First-principles data

We ran r2SCAN+rVV10 on the band of the O-H stretch of hydrogen-bonded OH bonded to Si (one mode per cell) at the reacting site before the step Ga-O-H* + HfCl4 → Ga-O-HfCl3* + HCl (earlier: GaMe3 binds at O-H and loses Me as CH4, then H2O replaces the grafted group's Me with OH, releasing CH4 (twice)) on α-cristobalite SiO2(101) surface with 4.9 single silanol groups per nm² (1.6 nm² cell) and found that its mean length of the stretching bonds is 0.974 Å, its Cartesian force constant between the bond's two atoms (along the bond) is 44.0 eV/Å² and its hydrogen-bond length from H to O is 1.96 Å.